At the HSE06 on r²SCAN geometries level, an O atom (bonded to 1 Ga and 2 Zn at 1.87 to 2.07 Å) in amorphous InGaZnO4 (a-InGaZnO4) (melt-quench model no. 5, without defects) (remark: such values missed their lab check; a learned potential made the glass) shows a NQCC C_Q for ¹⁷O of -4.57 MHz.